Computed values

crystal & space group & case & theory & remark & result \\
\hline
CaMg4Au2 & P42/mnm & neutral Mg-on-Au antisite, 28-atom cell & MS1 & - & density of states within about 0.4 eV of the Fermi energy 0.408 states/eV per atom \\
laitakarite (Bi$_{4}$Se$_{3}$) & - & Cr incorporated on the Bi sublattice (6-fold site), 1 of 16 replaced & GGA-PBEsol & doubtful: the moment doesn't fit the electron count, so bands are partly filled on this k-mesh & total spin magnetic moment of the cell 3.444 Bohr magnetons; highest spin moment of any atom 3.770 Bohr magnetons \\